{"formula": "intermetallic FeCo", "sg": "Fd-3m", "xc": "r²SCAN, quasi-harmonic to first order", "mean linear thermal expansion at 300 K by r2SCAN [10⁻⁶/K]": 8.74, "mean linear thermal expansion from 300 to 1000 K by r2SCAN [10⁻⁶/K]": 9.3, "mean Grüneisen parameter at 300 K by r2SCAN": 1.52, "thermal pressure coefficient at 300 K by r2SCAN [MPa/K]": 5.09}
{"formula": "PbBiVO5", "sg": "C2/m", "case": "(110) surface", "xc": "r²SCAN", "surface energy [J/m²]": 0.34}